Calculated properties

Q: What does LAK on r²SCAN geometries give for an O atom (bonded to 1 In and 2 Ga; 3.35 Å from the defect) at an O vacancy holding one H (charge -1; as H on metal; the missing O was bonded to 2 In and 1 Zn; nearest metals Zn at 1.7 Å, In at 1.7 Å, In at 2.3 Å, Zn at 3.2 Å and In at 3.3 Å) in low-density amorphous InGaZnO4 (5.53 g/cm³) (remark: such values missed their lab check; a learned potential made the glass; metals trap two of the electrons, and in HSE06 such forms are almost never as stable as charge +1)?
A: The ¹⁷O quadrupole coupling constant (C_Q) is 3.45 MHz.

Task: estimate the RPBE on r²SCAN+rVV10 geometries result for one Sb atom on a free-standing trigonal-prismatic (1H) WSe2 monolayer lacking one Se atom in the upper face and the Se atom directly beneath it (remark: the same calculation in r2SCAN+rVV10 missed its lab check).
Answer: maximum binding energy over all sites, relative to the free atom (positive = bound) 1.89 eV, ETS (through-sheet penetration, free atom = 0) 0.95 eV, lowest-energy-site energy with respect to an adatom on the pristine monolayer -1.97 eV and energy relative to an adatom on the pristine sheet at the transition state for passing through 0.87 eV

Task: estimate the r²SCAN ΔSCF on r²SCAN+rVV10 geometries result for an N atom (in C7H13HfN2; bonded to 2 C and Hf; accepting an H bond from O) of the adsorbed product of the step O-Hf(C5H5)(NMe2)2* + NH3 → O-Hf(C5H5)(NH2)(NMe2)* + HNMe2 (earlier: HfCp(NMe2)3 binds at O-H and loses NMe2 as HNMe2) on α-cristobalite SiO2(101) surface with 4.9 single silanol groups per nm² (adsorption density 0.61 nm⁻²) (remark: not checked against measurements; the product may have lower forms).
Answer: shift in N 1s core-electron binding energy (CEBE) from N coordinated to 2 C and one Hf in an isolated HfCp(NMe2)3 molecule 0.56 eV, initial-state component of the N 1s chemical shift with respect to N with one Hf and 2 C neighbours in cyclopentadienyl tris(dimethylamino)hafnium vapour 1.10 eV and N 1s XPS shift, final-state part (ref. N bonded to 2 C and 1 Hf in HfCp(NMe2)3 gas) -0.54 eV

Task: estimate the r²SCAN+rVV10 result for a C atom (in C9H24HfN3; bonded to 3 H and C; 3.2 Å above the adsorbate-free surface's top heavy atom; one of 2 alike) of the adsorbed product of the step Hf(NEtMe)4 → Hf(NEtMe)3* + NEtMe* on clean α-Al2O3(0001) slab (adsorption density 0.73 nm⁻²) (remark: the product may have lower forms).
Answer: C-H bond distance 1.09 Å and length of the C–C bond 1.52 Å

Task: estimate the PBEsol + dilute-defect thermodynamics result for W vacancy in W5Si3 [I4/mcm] (the 16k W site) (remark: not checked against measurements).
Answer: low-T effective defect formation energy, E_f^eff, for the on-stoichiometry crystal 1.42 eV

Q: What does transition-state theory on optB88-vdW//r²SCAN+rVV10 give for trihydrido(trimethylamine)aluminium adsorbed on clean Cu(111) (lateral cell area: 0.88 nm²) (remark: not checked against measurements)?
A: The Arrhenius activation energy for molecular desorption (250 °C) is 1.34 eV, the decadic logarithm of the molecular desorption rate constant in s⁻¹ at 150 °C is 1.0, the decadic logarithm of the molecular desorption rate constant in s⁻¹ at 250 °C is 4.1, the decadic logarithm of the molecular desorption rate constant in s⁻¹ at 350 °C is 6.2 and the decadic logarithm of the molecular desorption rate constant in s⁻¹ at 450 °C is 7.6.

Task: estimate the r²SCAN result for a Ga atom (bonded to 4 O; to 5 O without the defect; 2.46 Å from the defect) at an O vacancy holding two H (charge 0; as two H on metals; the missing O was bonded to 1 In, 1 Ga and 2 Zn; nearest metals Zn at 2.0 Å, Zn at 2.0 Å, Ga at 2.5 Å, In at 2.8 Å and Zn at 3.1 Å) in a-In–Ga–Zn–O with cation ratio In:Ga:Zn = 2:1:2 (remark: not checked against measurements; a learned potential made the glass; includes a lasting rearrangement of the glass; with the core hole its sign may differ).
Answer: initial-state contribution to the Ga 1s binding energy shift from the average over Ga atoms in the defect-free film 0.15 eV and initial-state Ga 1s core-level binding energy shift relative to the same atom in the defect-free structure 0.41 eV

Q: What does r²SCAN give for cubic SiC (3C, F-43m) doped with 7.6×10²⁰ cm⁻³ N (1.56% of the C sites) (neutral dopants in a periodic supercell, undoped r2SCAN lattice parameters, without SOC) (remark: not checked against measurements)?
A: The theoretical energy gap of the pure host crystal is 1.720 eV.

Task: estimate the PBE0-D3(BJ)//ωB97X-D3(BJ) result for the exchange reaction ZrF4(g) + AlI3(g) → ZrF3I(g) + AlFI2(g) (remark: not checked against measurements).
Answer: ΔH_rxn at 298 K 9.7 kJ mol⁻¹

Task: estimate the r²SCAN+rVV10 result for the reaction N(surface) + 3/2 F2(g) → 3 F(surface) + 1/2 N2(g) on rearranged form of amorphous Si3N4 with F and NH, after replacing 2.6 N per nm² by 3 F each (lateral cell area of 1.16 nm²) (remark: not checked against measurements; a rebuilt layer, which a real surface needn't reach; its edge-sharing tetrahedra may be unusually reactive; one patch of a glass that a learned potential made).
Answer: cumulative average reaction energy up to this coverage, starting from zero -11.73 eV

Task: estimate the PW6B95-D3(BJ)//ωB97X-D3(BJ) result for the homogeneous gas reaction WCl5 + SiH2 → W(SiH2Cl)Cl4 (bond insertion) (remark: the same calculation in ωB97M-V missed its lab check on transition metals' reaction enthalpies; strong spin-orbit coupling is left out; the bond is only partly broken in the product).
Answer: ΔH_rxn at 298 K -259.4 kJ mol⁻¹

Task: estimate the HSE06-D3//r²SCAN+rVV10 result for AlCl3 on bare La2O3(0001) in its hexagonal polymorph (molecular adsorption, coverage 0.83 nm⁻²) (remark: not checked against measurements).
Answer: adsorption energy using one-half the total energy of free Al2Cl6 as the zero -3.23 eV

Q: What does transition-state theory on rev-vdW-DF2//r²SCAN+rVV10 give for the reaction OH* + aniline → NHPh* + H2O on amorphous Si2N2O with 1.7 NH2, 3.4 OH and 3.4 NH per nm² (1.18 nm² cell, gas at 10 Pa) (remark: this method missed its lab check on sticking probabilities; its edge-sharing tetrahedra may be unusually reactive; one patch of a glass that a learned potential made; the slab has a lower form; with estimated vibrations)?
A: The log10[k(250 °C)/s⁻¹] for the adsorbed precursor state reacting is -3.0.

Q: What does PBEsol ΔSCF on r²SCAN+rVV10 geometries give for a surface O atom (bonded to 3 Hf, and to Hf of the adsorbate; 1.4 Å below the adsorbate-free surface's top heavy atom) beside the adsorbed product of the step O-H* + HfBr4 → O-HfBr3* + HBr on hydroxyl-covered monoclinic HfO2(-111) with OH densities of 2.3 nm⁻² (terminal) and 2.3 nm⁻² (bridging) (adsorption density 0.76 nm⁻²) (remark: its lab check passed, but had no case like this; the product may have lower forms)?
A: The O 1s XPS peak position on a binding-energy scale zeroed at the adsorbate-free surface's vacuum level and calibrated with one measured line is 535.29 eV and the O 1s binding energy shift relative to the substrate peak is -0.06 eV.

Q: What does r²SCAN+rVV10 give for the reaction Mo(C6H6)2 → Mo(C6H6)* + C6H6* on clean Co(0001) (lateral cell area: 0.84 nm²) (remark: not checked against measurements; a structure isn't fully relaxed)?
A: The reaction energy with the products still adsorbed and the surface annealed, referenced to the separated reactants is -2.77 eV.

Q: What does HSE06 ΔSCF on r²SCAN+rVV10 geometries give for an O atom (bonded to Mo; one of 2 alike) of intact adsorbed MoO2Cl2 on Si0.5Ge0.5(100) with OH and H coadsorbed at the Si and Ge sites, respectively, of every dimer, on alternate sides of the row (adsorption density 0.82 nm⁻²) (remark: its lab check passed, but had no case like this; one random arrangement of the alloy; at best metastable, as a reacted form is lower; less sure, as electrons probably drifted into a level that the hole pulls down)?
A: The O 1s XPS peak position on a binding-energy scale zeroed at the adsorbate-free surface's vacuum level and calibrated with one measured line is 535.39 eV.

Task: estimate the rev-vdW-DF2//r²SCAN+rVV10 result for GeH4 adsorbed on bare β-Ga2O3(010) (coverage 0.73 per nm², reacted: split into GeH3 (on O) and H (on Ga), 1 Ge-H bond opened) (remark: not checked against measurements; the surface is metastable, as it has a lower form; other products may be lower).
Answer: reactive adsorption energy from the gas (negative if exothermic) -1.53 eV

Task: estimate the r²SCAN result for Al on Si's site next to interstitial F in diamond cubic Si [Fd-3m] (charge 0, C1 symmetry, atom: the defect's Al, with 1 F and 3 Si as neighbours).
Answer: highest local vibrational mode (LVM) frequency with only this atom allowed to move 375 cm-1, ν̃_E (intermediate-stiffness axis, all other atoms fixed) 369 cm-1 and lowest principal Einstein frequency of the atom with the rest of the lattice held fixed 363 cm-1

Q: What does r²SCAN+rVV10 give for the band of the Al-N stretch of N bonded to Al and two C (mixed with the motion of the slab's own bonds; one mode per cell) at the reacting site after the step SiMe3(NMe2) → SiMe3* + NMe2* on bare AlN(10-10) (lateral cell size 0.9 nm²) (remark: the product may have lower forms)?
A: The average bond length for the stretching mode is 1.829 Å, the bond-parallel Cartesian force constant k∥ between the two bonded atoms is 15.1 eV/Å² and the portion of the band attributable to the stated motion is 46 %.

Q: What does r²SCAN+rVV10 give for a free-standing (001) film of 6 cation layers cut from non-polar orthorhombic (Pbcn) Hf0.5Zr0.5O2 (indexed on a 5.0 × 5.7 × 5.2 Å cell, Hf and Zr in alternate planes, with 1 H2O taken up on each face per 28 Å² cell) (remark: not checked against measurements)?
A: The ⟨M–OH⟩ bond length for surface OH shared by 2 metal centers is 2.12 Å and the average net charge from Bader analysis of surface OH attached to 2 metal centers is -0.69 e.

Task: estimate the r²SCAN+rVV10 result for clean p(2×2) Ge(100) with tilted (buckled) surface dimers and adsorbed HCl (molecular adsorption, coverage 0.78 nm⁻²) (remark: this method missed its lab check; at best metastable, as a reacted form is lower in r2SCAN+rVV10).
Answer: adsorption energy, defined as E(adsorbate/surface) − E(surface) − E(free adsorbate) -0.41 eV

Q: What does HSE give for Ti on Hf's site in free-standing monolayer 1T-HfSe2?
A: The stable charge state at midgap Fermi level is 0.00 e, the most positive stable charge state is 0.00 e and the q_min (stable charge states) is -1 e.

Task: estimate the r²SCAN+rVV10//rev-vdW-DF2 result for the fragmentation of adsorbed Al(CH3)Cl into AlCl and CH3 adspecies on Al-terminated Al3Ta(110) (remark: the same calculation in rev-vdW-DF2 missed its lab check; the saddle has no imaginary mode on a rigid slab; the top lies below the separated reactants or products).
Answer: activation energy from the adsorbed reactant 0.80 eV

Q: What does HSE06 on r²SCAN geometries give for a Zn atom (bonded to 4 O; 3.88 Å from the defect) at an O vacancy (charge 0; the missing O was bonded to 1 In, 2 Ga and 1 Zn; nearest metals Ga at 1.6 Å, Ga at 1.7 Å, Zn at 1.8 Å, In at 2.8 Å and Ga at 3.2 Å) in a-In–Ga–Zn–O with cation ratio In:Ga:Zn = 1:3:6 (remark: such values missed their lab check; a learned potential made the glass)?
A: The nuclear quadrupole coupling constant C_Q of ⁶⁷Zn is 23.8 MHz.

Q: What does RPBE//rev-vdW-DF2 give for the reaction CH3CO* → CH2CO* + H* on Ir(211) (remark: not checked against measurements)?
A: The ΔE_rxn (species adsorbed separately) is 0.13 eV.

Task: estimate the rev-vdW-DF2 result for Ru(10-11) with adsorbed NH.
Answer: nearest surface Ru distance from adsorbate N 2.12 Å and adsorbate N–H bond length 1.03 Å

Task: estimate the rev-vdW-DF2 result for MoO2Cl2 on C2H5-precovered Mo(110) (3.6 C2H5/nm²) (simulation cell of 1.12 nm² in the surface plane) (remark: this method missed its lab check on clean surfaces; it may split as it lands).
Answer: energy of adsorption (negative = exothermic) -4.48 eV and adsorption energy penalty vs. the clean surface (positive = weaker binding) 0.51 eV

Q: What does r²SCAN give for La,Ge-codoped polar orthorhombic (Pca2_1) ZrO2 with La on 12.5% and Ge on 6.25% of the cation sites and compensating vacancies on 3.12% of the O sites (unstressed, one Zr26La4Ge2O62 special quasi-random structure, single-domain, long axis labelled 1, positive 3 along the polarization relative to the fluorite parent phase) (remark: not checked against measurements; the polar phase is strongly distorted; a more distorted form of the stress-free polar phase is lower)?
A: The piezoelectric stress constant e33 is -0.61 C/m2, the piezoelectric stress constant e31 is -1.06 C/m2, the piezoelectric stress constant e32 is -0.78 C/m2, the piezoelectric stress constant e15 is 0.02 C/m2 and the piezoelectric stress constant e24 is 0.91 C/m2.

Q: What does ωB97X-D3(BJ) give for the transition state of the gas-phase ligand exchange Cu(acac)2 + SiH3N(CH3)2 → Cu(N(CH3)2)(acac) + SiH3OC(CH3)(CHC(CH3)(O)) (doublet path; acac: acetylacetonate)?
A: The magnitude of the imaginary vibrational frequency is 61 cm-1, the Hirshfeld fragment charge (first reactant) is 0.05 e and the net spin population (α − β) on the first reactant moiety is 0.64.

Task: estimate the r²SCAN + Landauer transport result for the bcc Mo(110) / Al4-terminated Pnma Al3Ni(011) junction (bottom layer named first, 8:1 surface-cell coincidence, residual strain ≤ 2.2%, close-packed rows at 12° to those of the preceding crystal) (remark: this method missed its lab check on sharp joins of pure metals; an idealized interface).
Answer: AR 3.45 fΩ m², average probability that an electron coming from the lower Mo is reflected 82.1 %, mean R for electrons entering the interface from the upper Al3Ni 58.6 % and Landauer conductance per unit area 0.2039 ×10¹⁵ S/m²

Task: estimate the detailed balance with unit sticking on r²SCAN+rVV10//rev-vdW-DF2 result for SiHBr3 adsorbed on Si/Ti-terminated C54-TiSi2(131) (axes a < b < c) (remark: the same calculation in rev-vdW-DF2 missed its lab check on binding energies; some starts fell apart, so it may be short-lived).
Answer: log10 of the thermal desorption rate constant k_des in s⁻¹ at 200 °C 4.1, log10 of the thermal desorption rate constant k_des in s⁻¹ at 300 °C 6.2 and log10 of the thermal desorption rate constant k_des in s⁻¹ at 400 °C 7.6

Q: What does r²SCAN+SOC + Boltzmann transport give for hexagonal niobium disilicide (remark: the same calculation in r2SCAN missed its lab check)?
A: The a-axis phonon-limited resistivity at 673 K is 104 μΩ-cm, the electron-phonon resistivity at 673 K along [001] is 55.7 μΩ-cm and the average electrical resistivity over crystal directions at 673 K, phonon scattering only is 80.7 μΩ-cm.